Computed values

When the loss of one H atom from adsorbed CH$_2$OH to the Ru(0001) surface, leaving CHOH* and H* is calculated with rev-vdW-DF2, the breaking C-H bond distance at the TS is 1.58 Å, the abs(ν$_{imag}$) at the TS, rigid slab is 808 1/cm, the net atomic Bader charges summed over the adsorbate in the transition state is -0.35 e and the zero-point energy contribution to the forward activation barrier is -0.12 eV.